DFT results

tetragonal ordered Hf0.4Zr0.4Ti0.2N [I4mm, #107], (110) slab, 4.5 Å film
functional: HSE06 hybrid DFT
remark: doubtful: it includes the strain energy of another functional's geometry
surface energy γ: 1.56 J m⁻²

LiMgBN2 [I-4m2], (100) surface, 3.8 Å film
functional: rMS-RPBEl
conduction band minimum below the vacuum level: 1.69 eV

Zr5Si4 [P63/mcm], neutral Si vacancy (8-fold site), 36-atom cell
functional: r²SCAN+D3(BJ)-ATM
D(E) averaged from about 0.4 eV below to about 0.4 eV above EF: 0.505 states/eV per atom

rhombohedral bismuth scandate (BiScO3) [R3c, #161]
functional: DFT-LDA
remark: doubtful
directionally averaged hole effective mass (harmonic mean): 1.909 m_0